Calculated properties

formula; case; functional; remark; length of the breaking Si-Si bond at the TS [Å]; imaginary frequency of the transition state (magnitude, rigid slab) [1/cm]; total net Bader charge of the adsorbed species in the TS geometry [e]; ΔE_ZPE‡ for the forward reaction [eV]
reaction Si2H6* → 2 SiH3* on Co/Si-terminated CoSi(100) precovered with 2.6 acac per nm²; 1.56 nm² cell, acac: acetylacetonate; rev-vdW-DF2; the barrier may be too high, as the path starts above the reactants' lowest state; 3.40; 97; 0.12; 0.02